Calculated properties

Formula, Symmetry, Functional, Formation energy from the elements [eV per atom]
VWFe₄, No. 164, r²SCAN, 0.10
Y₂RuIrGa₄, No. 38, r²SCAN, -0.71
Tl₂CuF₈, No. 12, r2SCAN+U, -1.96
Hf2CoZn, P4/mmm, r²SCAN, -0.27